{"compound": "Ta2AlW6Ti3", "space_group": "#44", "method": "vdW-DF", "remark": "doubtful: it includes the strain energy of another functional's geometry", "energy of mixing from TaW2Ti and AlW2Ti in the Imm2 structure [meV/atom]": 23.91}